According to HSE06, a neutral C vacancy (next to 1 C) in YC2 (space group C2/m) (24-atom cell) has a density of states within about 0.4 eV of the Fermi level of 0.132 states/eV per atom.
At the MGGAC level, anti-ThCr2Si2-type La₂BiO₂ shows a density of states within about 0.4 eV of the Fermi level of 0.160 states/eV per atom.
At the HSE03 level, a (110)-oriented surface of AgCu₃ (space group No. 123) (9.5-Å-thick slab) shows a calculated band gap of 0.00 eV.
At the r²SCAN level, the P(N) defect in potassium nitride (space group No. 193) (x_P = 16.7%) shows a density of states within about 0.4 eV of the Fermi level of 0.774 states/eV per atom.
At the HSE06 level, Y₂AuAg₃ (space group No. 99) (remark: doubtful: it includes the strain energy of another functional's geometry) shows a formation energy of -0.50 eV/atom.
According to r²SCAN, a neutral Nb vacancy in NbW7 (space group R-3m) (32-atom cell) has a density of states within about 0.4 eV of the Fermi level of 0.458 states/eV per atom.
According to HSE06, the neutral Ni(Ga) defect in Sc₄NiCu₂Ga (space group No. 166) (32-site supercell, all Δμ = 0 relative to the elemental phases) (remark: doubtful: it includes the strain energy of another functional's geometry) has a formation energy of 0.43 eV.
At the HSE06 level, a (010)-oriented surface of Nb₃WMo₂ (space group No. 8) (9.6-Å-thick slab) (remark: doubtful: it includes the strain energy of another functional's geometry) shows a surface energy of 3.43 J/m2.
At the RPA@r2SCAN level, V₃WB₈ (space group No. 191) shows a formation energy of -0.56 eV/atom.
At the PBEsol level, Hf₂NiAg₃ (space group No. 99) shows a net magnetic moment of 0.03 μB/atom.
At the r²SCAN level, PtNi₂Cu₃ (space group No. 166) shows a formation energy of -0.04 eV/atom.
According to HSE12, a (010)-oriented surface of SnGeTe₃ (space group No. 46) (18.9-Å-thick slab) (remark: doubtful: it includes the strain energy of another functional's geometry) has a surface energy of 0.08 J/m2.
At the r²SCAN level, HfTi₃Cr₂Ir₂ (space group No. 107) shows a formation energy of -0.47 eV/atom.
According to OFR2, Ba₂Cu₄Zn₅ (space group No. 12) (remark: doubtful: it includes the strain energy of another functional's geometry) has a formation energy of -0.09 eV/atom.
At the r²SCAN level, the (010) surface of Sr2IrGe (space group Amm2) (11.8 Å film) shows a work function of 3.08 eV.
According to r²SCAN, a (100)-oriented surface of ThIrSi₃ (space group No. 107) (4.2-Å-thick slab) has a mean distance to the nearest neighbour of 2.535 Å, a distance between the film's outermost nuclei of 2.421 Å and a shortest distance between two atoms of 2.384 Å.
At the vdW-DF level, a (101)-oriented surface of ScZr₂Zn₃ (space group No. 123) (12.4-Å-thick slab) shows a work function of 2.77 eV.
According to HSE06, the (100) surface of YSc2N3 (space group Cmcm) (17.1 Å film) has a mean distance to the nearest neighbour of 2.114 Å, a distance between the film's outermost nuclei of 15.27 Å and a shortest distance between two atoms of 1.986 Å.
Experiment gives Mn3B4 (Immm) an ordered moment of 0.44 μB (orthorhombic, for Mn, 4.2 K, Mn II site). According to HSE06, Mn₃B₄ (space group No. 71) has a density of states within about 0.2 eV of the Fermi level of 0.200 states/eV per atom, a spin polarisation near the Fermi level of -0.46 % and a largest spin moment on one atom of 2.843 μB.
At the r2SCAN+rVV10 level, a (110)-oriented surface of Ni₃Bi₂Te₂ (space group No. 12) (11.3-Å-thick slab) shows a work function of 4.47 eV.
According to HSE06, a thin (110)-oriented layer of Sr₃Pd₂Ge₄ (around 8 Å in thickness, indices relative to the ordered structure's axes, outermost Pd exchanged for Ni) has a work function of 3.38 eV.
According to MS-PBEl, a thin (001)-oriented layer of NbGe (~10 Å thick, outermost Nb replaced by Ti) has a work function of 3.85 eV.
According to HSE06, the Ti(Sn) defect in α-tin monoxide (1 out of 16) (remark: doubtful: the k-mesh, or the interpolation on it, may be too coarse) has a net spin moment of the cell of 0.500 μB.
According to DSH, ordered Cd₀.₇₅Zn₀.₂₅Se (space group No. 121) has a calculated band gap of 1.98 eV.